Formula  Symmetry  Method  Long-wavelength limit of the optical refractive index n_∞  ε_∞  Real part of the complex refractive index at 589 nm  Birefringence Δn at long wavelengths  Birefringence at a wavelength of 589 nm  V_d
rhombohedral K2AtBr  R-3m  r2SCAN shifted to the HSE06 gap+SOC  1.75  3.06  1.80  0.002  0.001  20